Computed values

Compound & Symmetry & Functional & Remark & Result \\
\hline
cubic C(111) on an AlSb(111)A substrate, lattice match 3 & - & r2SCAN+rVV10 with HSE06 band edges & - & valence offset (film less substrate) -0.815 eV; conduction offset (film less substrate) 2.94 eV \\
bilayer with GaS on top of PtO$_2$ & - & r2SCAN+rVV10 with HSE06 band edges & - & electron barrier from the lower sheet into the upper 1.24 eV \\
Y$_3$SbO$_7$ & No. 63 & evGW0 from r2SCAN & - & least direct gap by evGW0 6.04 eV \\
ScPd$_3$(100)/MnAs(10$\bar{1}$0) & - & r2SCAN+rVV10 & - & work of separation 2.55 J/m²; shortest distance across 2.38 Å; contact potential -0.148 eV \\
Ga$_4$SiO$_8$(40$\bar{3}$) & No. 12 & r2SCAN & - & surface energy 1.2 J/m2 \\
TiSe$_2$ contact to monolayer ZrS$_2$ & - & r2SCAN+rVV10 with HSE06 band edges & this method failed a lab check: a barrier's change between two contacts, against spectra & electron barrier 0.465 eV; hole barrier 1.52 eV \\
Co$_2$MnSn(100)/Cu(100), lattice match 3 & - & r2SCAN+rVV10 & - & work of separation 3.24 J/m²; shortest distance across 2.32 Å; contact potential -0.268 eV \\
InSb(110) on a PbZrO$_3$(100) substrate & - & r2SCAN+rVV10 with HSE06 band edges & - & valence offset (film less substrate) 1.48 eV; conduction offset (film less substrate) -1.97 eV \\
Pd(111) in contact with NaF(001) & - & r2SCAN+rVV10 & - & spacing 2.72 Å \\
P4/nmm SnO(001) on R-3m Bi2GeTe4(0001) & - & r2SCAN+rVV10 & - & work of separation 0.283 J/m²; shortest distance across 3.98 Å; interface dipole -0.247 eV \\
LuBi$_3$O$_6$ & No. 148 & HSE06 & - & calculated least direct gap 3.58 eV; calculated band gap with spin-orbit coupling 3.17 eV \\
Nb(110)/Mg(0001), lattice match 2 & - & r2SCAN+rVV10 & - & work of separation 2.64 J/m²; shortest distance across 2.96 Å; contact potential 0.766 eV \\
Ti3W on amorphous HfO2 & - & r2SCAN & a learned potential made the glass; this method failed a lab check: effective work function on HfO₂ & effective work function 3.59 eV \\
In$_4$Sn$_3$O$_{12}$(001)/NaMgAs(001) & - & r2SCAN+rVV10 & - & work of separation 1.15 J/m²; shortest distance across 2.13 Å; interface dipole 1.99 eV \\
Nb$_3$Te$_4$(10$\bar{1}$0)/Cu(110), lattice match 3 & - & r2SCAN+rVV10 & - & work of separation 1.77 J/m²; shortest distance across 2.48 Å; contact potential -0.756 eV \\
BaCO$_3$(101)/AlP(100) & - & r2SCAN+rVV10 & - & work of separation 1.07 J/m²; shortest distance across 1.83 Å; interface dipole -2.81 eV \\